With RPBE//rev-vdW-DF2, we obtain for the fragmentation of surface-bound SiH3OCH(CH3)2 into surface-bound CH3CH(CH3)O and SiH3 on the Si-terminated (021) plane of C49-type TiSi2 (a shortest, b longest) (remark: DFT didn't follow the whole path) an energy of the transition state relative to the gas-phase reactant of 1.29 eV.

With LDA on r2SCAN+rVV10 geometries, we obtain for Gd_Zr at the 180° domain wall on (010) in polar orthorhombic ZrO2 (space group Pca2_1) (opposite tetragonal-mode signs in the two domains, no polar-layer offset (locally Pbca), q = -1, defect at nonpolar parent coordinates (0, 0, 0), 54 Å² of DW per defect, DW motion with O crossing the cation plane) (remark: not checked against measurements; uncorrected for its images' field, which can attract the wall) a barrier for the wall to step through the defect (easier direction) of 0.710 eV, a barrier for the wall to step through the defect (harder direction) of 0.760 eV, a highest overall climb for the wall to pass the defect (easier direction) of 0.746 eV and a highest overall climb for the wall to pass the defect (harder direction) of 0.791 eV.

With DFT (PBEsol), we obtain for polar orthorhombic (Pca21) Hf0.5Zr0.5O2 with Er on 6.25% of the cation sites and compensating vacancies on 1.56% of the O sites (0 GPa, one Hf15Zr15Er2O63 quasirandom supercell, spatially uniform +P to −P switching, cross-plane oxygen motion through Pbcm) (remark: the same calculation in r2SCAN+rVV10 missed its lab check; real films switch at far lower fields) an intrinsic coercive field from the path's steepest slope (forward) of 17.6 MV/cm and an intrinsic coercive field from the path's steepest slope (backward) of 16.5 MV/cm.

With r2SCAN+rVV10, we obtain for antipolar orthorhombic (Pbca) HfO2 with uncompensated vacancies on 6.25% of the O sites (stress-free, Hf32O60 cell) a mean Bader charge of Hf of 2.56 e and a mean Bader charge of O of -1.37 e.